Computed values

r2SCAN-L run on FeAl6 (Cmcm), Sb substituting for Fe, 1 in 4 finished: N(E) within ~0.4 eV of EF = 0.417 states/eV per atom
AM05 run on L21 Co2MnGa, copper on the manganese site, 1 in 8 finished: N(E) within ~0.4 eV of EF = 0.797 states/eV per atom, spin polarisation near the Fermi level = 32.84 %, net spin magnetic moment per cell = 30.9 μB, highest spin moment of any atom = 2.748 μB
HSE06 run on La3Pd (No. 63), (110) slab, 11.0 Å film finished: N(E) within ~0.4 eV of EF = 0.983 states/eV per atom
HSE06 run on Sc4Ga3Si (No. 25), indium on the silicon site, 1 in 4 finished: N(E) within ~0.4 eV of EF = 0.554 states/eV per atom